DFT results

Q: What does r²SCAN give for an O atom (bonded to 2 In and 1 Ga; 3.17 Å from the defect) at an O vacancy (charge 0; the missing O was bonded to 2 Ga and 1 Zn; nearest metals Ga at 1.6 Å, Zn at 1.6 Å, Ga at 1.7 Å, Zn at 3.1 Å and In at 3.3 Å) in non-crystalline InGaZnO4 (remark: such values missed their lab check; a learned potential made the glass)?
A: The NQCC C_Q for ¹⁷O is 4.91 MHz and the ηQ is 0.71.